Simulation summary

[r²SCAN] hexagonal Y2Mg6Zr in P6/mmm: spectral reflectance R(λ) at 450 nm = 56 %, spectral reflectance R(λ) at 550 nm = 64 %, spectral reflectance R(λ) at 633 nm = 64 %, spectral reflectance R(λ) at 650 nm = 64 %